Computed values

## OH-terminated amorphous SiO₂ (4.1 OH nm⁻²), reaction O-H* + SiCl4 → O-SiCl3* + HCl, lateral cell area 1.45 nm², under 10 Pa of gas
transition-state theory on r²SCAN+rVV10 results
remark: not checked against measurements; one patch of a glass that a learned potential made; the slab has a lower form
Arrhenius activation energy for desorption of the gaseous product at 250 °C: 0.30 eV
log10 of the attempt frequency for desorption of the volatile product in s⁻¹ at 250 °C: 15.3
log10 of the first-order rate constant for desorption of the gaseous product in s⁻¹ at 250 °C: 12.4

## β-Si3N4(0001) with 6.0 Si-H and 6.0 NH per nm², reaction Si-H* + HfCl4 → Si-Cl* + HfHCl3, 1.50 nm² cell, gas at 10 Pa
transition-state theory on rev-vdW-DF2//r²SCAN+rVV10 results
remark: not checked against measurements
Arrhenius activation energy for desorption of the gaseous product at 250 °C: 0.49 eV
log10 of the first-order rate constant for desorption of the gaseous product in s⁻¹ at 250 °C: 12.7

## bare (111) face of copper, reaction C4H9S* + H2 → BuSH + H* at a full inhibitor layer of butanethiol (bound by BuSH → C4H9S* + ½ H2; 6.1 per nm²), lateral cell area 1.48 nm², under 10 Pa of gas
transition-state theory on r²SCAN+rVV10 results
remark: this method missed its lab check on layers' densities and losses
Arrhenius activation energy for desorption of the gaseous product at 250 °C: 0.86 eV
log10 of the attempt frequency for desorption of the volatile product in s⁻¹ at 250 °C: 17.9
log10 of the first-order rate constant for desorption of the gaseous product in s⁻¹ at 250 °C: 9.6

## OH-terminated amorphous Al₂O₃ (7.2 OH nm⁻²), reaction OH* + HCOOH → O2CH* + H2O, lateral cell area 1.11 nm², under 10 Pa of gas
transition-state theory on r²SCAN+rVV10 results
remark: not checked against measurements; one patch of a glass that a learned potential made; other bonds change too; the slab has a lower form; with estimated vibrations
Arrhenius activation energy for desorption of the gaseous product at 250 °C: 1.04 eV
log10 of the attempt frequency for desorption of the volatile product in s⁻¹ at 250 °C: 16.6
log10 of the first-order rate constant for desorption of the gaseous product in s⁻¹ at 250 °C: 6.5

## amorphous TiO2 with 4.1 OH per nm², reaction [C6H6N]* + MoO2Cl2 → Cl* + [C6H6N]MoO2Cl at a full inhibitor layer of aniline (bound by aniline + OH* → C6H6N* + H2O; 2.7 per nm²), less one molecule per cell,, 1.46 nm² cell, gas at 10 Pa
transition-state theory on optB88-vdW//r²SCAN+rVV10 results
remark: not checked against measurements; one patch of a glass that a learned potential made; the separated products may be too high; with estimated vibrations
Arrhenius activation energy for desorption of the gaseous product at 400 °C: 1.12 eV
log10 of the first-order rate constant for desorption of the gaseous product in s⁻¹ at 400 °C: 10.5

## OH-terminated amorphous HfO₂ (6.7 OH nm⁻²), reaction O-H* + HfI4 → O-HfI3* + HI at a full inhibitor layer of trimethoxy(propyl)silane (bound by Si(nPr)(OMe)3 + H* → SiC5H13O2* + CH4O; 2.5 per nm²), lateral cell area 1.19 nm², under 10 Pa of gas
transition-state theory on HSE06-D3(BJ)//r²SCAN+rVV10 results
remark: not checked against measurements; one patch of a glass that a learned potential made; the separated products may be too high; with estimated vibrations
Arrhenius activation energy for desorption of the gaseous product at 250 °C: 0.45 eV
log10 of the first-order rate constant for desorption of the gaseous product in s⁻¹ at 250 °C: 11.2

## a-WO₃ surface (4.1 OH nm⁻²) representing the native oxide of tungsten, reaction O-H* + MoO2Cl2 → O-MoO2Cl* + HCl, lateral cell area 1.46 nm², under 10 Pa of gas
transition-state theory on rev-vdW-DF2//r²SCAN+rVV10 results
remark: not checked against measurements; one patch of a glass that a learned potential made; other bonds change too
Arrhenius activation energy for desorption of the gaseous product at 250 °C: 0.31 eV
log10 of the first-order rate constant for desorption of the gaseous product in s⁻¹ at 250 °C: 13.0